First-principles data

At the r2SCAN+rVV10 level, monoclinic CdZn2SeTe2 (Cm) (remark: doubtful: it includes the strain energy of another functional's geometry) shows a formation enthalpy of -0.59 eV per atom.

According to DFT (PBE), hexagonal Ti3V3Sn5 (P63/mmc) has a formation enthalpy of -0.12 eV per atom.

At the SCAN level, B2NAs (R3m) (remark: doubtful: it includes the strain energy of another functional's geometry) shows a formation enthalpy of 0.05 eV per atom.

At the WC level, HfZrO4 (Cmmm) (remark: doubtful: it includes the strain energy of another functional's geometry) shows a formation enthalpy of -3.49 eV per atom.